At the DFT-HSE06 level, an O vacancy near the interface of Hf0.5Zr0.5O2/SiO2 on Si(001) (0.1 Å into the amorphous Hf0.5Zr0.5O2 from interface 2, the first interface of SiO2 with Hf0.5Zr0.5O2) (remark: one site in one model; one charge is only metastable; the glass itself may hold the carrier; the defect moves or rebonds away from this site; includes a wider rearrangement of the stack; this method missed its lab check) shows a transition level above valence band of Si (+1/0) of 1.15 eV. At the DFT-r2SCAN level, Hf_Si in the vicinity of the HfO2/Si(001) interface (1.3 Å into the Si from interface 2, the lower (001) face of Si against HfO2, at a site bonded to 4 Si) (remark: one site in one model; a metastable level in HSE06; includes a wider rearrangement of the stack; not converged with the cell's size; its depth differs with its charge) shows a transition level above valence band of Si (+2/+1) of 0.74 eV. At the TASK level, O_i near the interfaces of ZrO2 with a SiO2 interlayer on Si(001) (0.9 Å into the amorphous SiO2 from interface 1, the upper (001) face of Si against SiO2, bonded to 2 Si at charge +1, bonded to 2 Si at charge -2) (remark: one site in one model; one charge is only metastable; its rebonding leaves an atom further out short of a bond; the defect moves or rebonds away from this site; not converged with the cell's size; its depth differs with its charge; the same calculation in HSE06 missed its lab check) shows a transition level above valence band of Si (+1/-2) of -0.35 eV and a transition level above valence band of Si (-1/-2) of -1.55 eV. According to DFT-HSE06, an S-substituted N dangling bond (two Si neighbours) near the Si2N2O/Si(001) interface (0.4 Å into the amorphous Si2N2O from interface 1) (remark: one site in one model; one charge is only metastable; the defect moves or rebonds away from this site; this method missed its lab check) has a transition level above valence band of Si (+2/0) of -0.13 eV. At the TASK level, a regular Si-Si bond plus S near the Si4O5N2-on-Si(001) interface (0.1 Å into the amorphous Si4O5N2 from interface 2) (remark: one site in one model; one charge is only metastable; the passivant doesn't stay bonded at the defect; includes a wider rearrangement of the stack; the same calculation in HSE06 missed its lab check) shows a transition level above valence band of Si (0/-1) of 2.07 eV and a transition level above valence band of Si (0/-2) of 1.49 eV. At the DFT-HSE06 level, B on Si's site with added H near the interface of SiO2 on Si(001) (model 2) (2.8 Å into the Si from interface 1) (remark: one site in one model; this method missed its lab check) shows a transition level above valence band of Si (0/-1) of 0.98 eV. At the DFT-HSE06 level, Cl at an O vacancy near the interface of a HfO2/SiO2 stack on Si(001) (0.1 Å into the amorphous SiO2 from interface 1, the upper (001) face of Si against SiO2) (remark: one site in one model; one charge is only metastable; the passivant doesn't stay bonded at the defect; its rebonding leaves an atom further out short of a bond; its depth differs with its charge; this method missed its lab check) shows a transition level above valence band of Si (0/-1) of -1.49 eV. According to TASK, a Si vacancy near the interface of Al2O3 on Si(001) (3.0 Å into the Si from interface 2, the lower (001) face of Si against Al2O3, at a site bonded to 4 Si) (remark: one site in one model; one charge is only metastable; includes a wider rearrangement of the stack; not converged with the cell's size; the same calculation in HSE06 missed its lab check) has a transition level above valence band of Si (-2/-3) of 1.34 eV. According to DFT-r2SCAN, near-interface N vacancy in Si3N4/Si(111) (5.4 Å into the amorphous Si3N4 from interface 1, at a site bonded to 3 Si) (remark: one site in one model; one charge is only metastable; the same calculation in HSE06 missed its lab check) has a transition level above valence band of Si (+1/0) of 1.01 eV.